Computed values

## gaseous SiF3(SH)⁻, doublet, in loosely held pieces, anion of: trifluoro(sulfanyl)silane
ωB97X-D3(BJ) results
shortest silicon–fluorine distance: 1.613 Å
R_Si–S: 1.999 Å

## gaseous SiF4(NHMe2)⁻, doublet, in loosely held pieces, anion of: (dimethylamine)tetrafluorosilicon
ωB97X-D3(BJ) results
remark: the ion is at best metastable
shortest silicon–fluorine distance: 1.637 Å
R_Si–N: 3.985 Å

## gaseous SiF2(NH2)⁻, singlet, anion of: amidodifluorosilicon
ωB97X-D3(BJ) results
shortest center-to-ligand Si-F distance: 1.683 Å
maximum centre-to-ligand Si–F distance: 1.696 Å
R_Si–N: 1.797 Å
θ_F-Si-F: 95 deg
smallest fluorine–silicon–nitrogen angle: 97 deg
maximum F-Si-N angle: 100 deg

## gaseous SiF3(OCH2CF3)⁻, doublet, anion of: trifluoro(2,2,2-trifluoroethoxy)silane
ωB97X-D3(BJ) results
remark: the ion is at best metastable
shortest center-to-ligand Si-F distance: 1.645 Å
maximum centre-to-ligand Si–F distance: 1.707 Å
R_Si–O: 1.705 Å
smallest F–Si–F bond angle: 93 deg
max. bond angle F-Si-F: 166 deg
smallest fluorine–silicon–oxygen angle: 93 deg